Simulation summary

According to r2SCAN meta-GGA, SrCu(CO3)2 (P-1) has a C24 of 22.3 GPa, a C25 of 16.7 GPa, a C26 of 14.6 GPa, a C34 of 18.4 GPa, a C35 of 9.6 GPa and a C36 of 6.3 GPa.

According to r2SCAN meta-GGA, Ta4GaSi (P4/mcc) has a plasma frequency of 3.38 eV, a square root of the mean-square Fermi velocity of 3.61 ×10⁵ m/s, a ρ_0λ product of 16.6 ×10⁻¹⁶ Ω m², a plasma frequency along the direction where it is lowest of 2.56 eV, a largest principal value of ω_p of 4.61 eV and a resistivity scaling figure of merit ρλ for the best axis of 9.85 ×10⁻¹⁶ Ω m².